First-principles data

crystal; space group; system; functional; remark; result
4H-carborundum; -; pair made of a H interstitial and a native C interstitial (Hᵢ–Cᵢ), 4H polytype, charge 0, spin 1/2, about Cs symmetry; DD-PBE0 on HSE06 geometries; -; "total carbon spin population 0.81 electrons; total hydrogen spin population 0.01 electrons; total silicon spin population 0.18 electrons"
cubic carbon (C); Fd3̄m; substitutional Cu (Cu_C), charge +1, spin 1, about C3v symmetry; DFT-HSE06; -; "total carbon spin population 1.60 electrons; total copper spin population 0.40 electrons"
β-trisilicon tetranitride; -; pair made of C incorporated on the N sublattice and C incorporated on the N sublattice (C_N–C_N), charge -1, spin 1/2, on the N site with 3 Si at a mean 1.73 Å and the N site with 3 Si at a mean 1.73 Å, about C3h symmetry; PBEsol on HSE06 geometries; this charge is never the stable one; "total carbon spin population 0.76 electrons; total nitrogen spin population 0.13 electrons; total silicon spin population 0.11 electrons"